{"formula": "Os2NpSi2", "sg": "I4/mmm", "case": "(100) slab, 6.2-Å-thick slab", "xc": "HSE06", "work function [eV]": 4.40}
{"formula": "Ni3Pd2Co3", "sg": "R3m", "case": "(11-20) slab, 5.1-Å-thick slab", "xc": "PBEsol", "work function [eV]": 4.64}
{"formula": "Ni2PdTi2", "sg": "P4/mbm", "case": "(100) slab, 10.1-Å-thick slab", "xc": "AM05", "work function [eV]": 3.43}
{"formula": "CuAu3Hf2", "case": "(110) surface slab, thickness ≈ 7 Å", "xc": "BEEF-vdW", "work function [eV]": 4.56}
{"formula": "AuSr6Ba2", "sg": "Fm-3m", "case": "(111) slab, 14.1-Å-thick slab", "xc": "r²SCAN", "work function [eV]": 2.57}
{"formula": "MnAsSe4", "case": "sheet", "xc": "GAM", "work function [eV]": 5.14}
{"formula": "Zr8NO2", "sg": "P-3m1", "case": "(10-10) slab, 17.5-Å-thick slab", "xc": "r²SCAN+D3(BJ)", "work function [eV]": 3.15}
{"formula": "Ni6Pt2Fe", "sg": "C2/m", "case": "(001) slab, 14.4-Å-thick slab", "xc": "r²SCAN", "work function [eV]": 4.87}
{"formula": "Mn2Ge", "case": "(10-10) surface slab, about 14 Å thick, with nickel in place of the outermost manganese", "xc": "BEEF-vdW", "work function [eV]": 4.95}
{"formula": "Hg2La", "case": "(11-20) surface slab, about 8 Å thick, with gallium in place of the outermost mercury", "xc": "LDA", "work function [eV]": 4.03}
{"formula": "La2Rh2Zn", "case": "(001) film, about 12 Å thick (on the ordered crystal's own axes), with Cu for the outermost Rh", "xc": "optB88-vdW", "work function [eV]": 3.21}
{"formula": "Al4MoTi", "case": "(001) surface slab, approximately 12 Å in thickness, {001}-oriented in the parent tetragonal frame, nickel in place of the outermost titanium", "xc": "PBEsol", "work function [eV]": 4.22}
{"formula": "Ti2Zr2C3", "sg": "C2/m", "case": "(001) slab, 5.3-Å-thick slab", "xc": "WC", "work function [eV]": 2.76}
{"formula": "GaTi4C2Se", "sg": "P-6m2", "case": "(11-20) slab, 4.7-Å-thick slab", "xc": "r²SCAN", "work function [eV]": 3.90}
{"formula": "Zn4Ca3", "sg": "Immm", "case": "(010) slab, 11.1-Å-thick slab", "xc": "r²SCAN", "work function [eV]": 3.17}
{"formula": "Fe3Ir8", "sg": "C2/m", "case": "(100) surface, 8.1 Å film", "xc": "PBEsol", "work function [eV]": 5.14}